{"compound": "Nb5Rh4Ir", "space_group": "P4/mmm, No. 123", "method": "r2SCAN meta-GGA", "bulk modulus K [GPa]": 244}
{"compound": "Sr2PtSi3", "space_group": "Fmmm", "method": "r2SCAN meta-GGA", "bulk modulus K [GPa]": 74}
{"compound": "Sc5MgIn6", "space_group": "Immm", "method": "r2SCAN meta-GGA", "bulk modulus K [GPa]": 69}
{"compound": "CrFe2Ni5", "space_group": "I4/mmm", "method": "r2SCAN meta-GGA", "bulk modulus K [GPa]": 192}